Calculated properties

Q: What does GGA-PBEsol give for Ga3SbSe3Te3 [#8]?
A: The E_form is -0.3 eV atom⁻¹.